r2SCAN + SOC gives C<sub>3</sub>H<sub>11</sub>N<sub>11</sub>O<sub>3</sub> (P-1, no. 2) a valence-band spin splitting of 0.00 meV, a coefficient α of the SOC-induced valence-band spin splitting of 0.00 eV Å, a CB spin splitting of 0.00 meV and a conduction-band spin-splitting coefficient α of 0.00 eV Å. r²SCAN gives Zr<sub>2</sub>AmLaO<sub>7</sub> (Imma, no. 74) a mean atomic volume of 14.1 Å³ per atom. r²SCAN gives Au<sub>3</sub>Mn (I4/mmm, no. 139) a Mn-projected spin moment magnitude from a calculation with spin-orbit coupling of 4.35 μ_B. r²SCAN gives ordered RuAs<sub>1.5</sub>P<sub>0.5</sub> (Pm, no. 6) a mean atomic volume of 16.3 Å³ per atom.